{"compound": "(111) surface of iridium with 25% of its fcc hollows occupied by oxygen in a 2×2 superstructure", "system": "Cl atom (bonded to Si) of intact adsorbed SiMe2Cl2, surface coverage 0.98 nm⁻²", "method": "r²SCAN on r²SCAN+rVV10 geometries", "remark": "at best metastable, as a reacted form is lower", "Q_Bader of Cl (ground state) [e]": -0.75}
{"compound": "bare bixbyite Y2O3(111)", "system": "Br atom (bonded to 3 Y of the surface) of reacted HBr (split into Br (on Y) and H (on O)), coverage 0.52 per nm²", "method": "HSE06 ΔSCF on r²SCAN+rVV10 geometries", "remark": "its lab check passed, but had no case like this; other products may be lower", "E_B(Br 3d5/2) (adsorbate-free surface E_vac = 0, calibrated to one experimental line) [eV]": 73.74}
{"compound": "orthorhombic titanium disilicide", "space_group": "Fddd", "system": "one added atom of rhenium, kick-out configuration on an Ti site", "method": "r²SCAN", "partial charge on rhenium from Bader analysis [e]": -0.76, "local magnetic moment on Re [μB]": 0, "relaxation volume [Å^3]": 19.5, "shortest Re-Si interatomic distance [Å]": 2.45, "shortest Re-Ti interatomic distance [Å]": 2.53}
{"compound": "SiH3Cl* on CsCl-structured RuSi(110), Ru/Si-terminated, precovered with 7.2 Cl nm⁻²", "system": "in-plane cell area 0.97 nm²", "method": "rev-vdW-DF2", "remark": "this method missed its lab check on clean surfaces; the layer rearranges into a higher form than its reference, and a lower one may exist; an adsorbed state may be short-lived; it may split as it lands", "E_ads − E_ads(clean surface), positive if weaker [eV]": 0.80}
{"compound": "cubic InAl3As4", "space_group": "P-43m", "system": "substitutional Te on the As site, atomically ordered alloy", "method": "r²SCAN with HSE06 band edges", "remark": "this method missed its lab check", "highest stable defect charge state [e]": 1, "lowest stable charge state [e]": 0.00}
{"compound": "amorphous In-Zn oxide (In:Zn = 1:1)", "system": "In atom (neighbours O at 2.04, 2.04, 2.10, 2.20 and 2.59 Å; nearest metal Zn at 3.00 Å; 2.74 Å from the defect) at an O vacancy (charge +2; the missing O was bonded to 4 In; nearest metals In at 2.6 Å, In at 2.7 Å, In at 2.7 Å, In at 2.8 Å and Zn at 3.4 Å)", "method": "LAK ΔSCF on r²SCAN geometries", "remark": "not checked against measurements; a learned potential made the glass; includes a lasting rearrangement of the glass; without the cell's charged background, about 0.2 eV higher per unit of positive charge", "In 3d core-level shift (CLS) from the mean In binding energy in the pristine film [eV]": 0.49}
{"compound": "amorphous indium-gallium oxide (2:1 In:Ga)", "system": "In atom (bonded to 5 O; 3.93 Å from the defect) at interstitial H (charge +1; as a hydroxyl; nearest metals In at 2.5 Å, In at 2.7 Å, In at 2.7 Å, In at 2.8 Å and In at 2.9 Å)", "method": "r²SCAN", "remark": "such values missed their lab check, which had only other elements; a learned potential made the glass; the sign means little, as η is near 1", "¹¹⁵In quadrupolar coupling constant C_Q [MHz]": 160, "quadrupolar asymmetry": 0.97}
{"compound": "β-gallium sesquioxide", "space_group": "C2/m", "system": "substitutional Pd on the Ga site, charge -1, spin 1, on the Ga site with 6 O at a mean 2.00 Å, about Cs symmetry, nucleus: O with 2 Ga at 1.80 to 1.89 Å and 1 Pd at 2.16 Å, 2.16 Å from the atom with the most spin, mean of 2 alike", "method": "PBEsol on HSE06 geometries", "¹⁷O Fermi contact term [MHz]": -37.4, "uniaxial hyperfine constant b of the oxygen-17 nucleus (A∥ = a + 2b) [MHz]": -9.65, "¹⁷O C_Q [MHz]": 4.56, "net spin within the atom's Voronoi cell [electrons]": 0.121}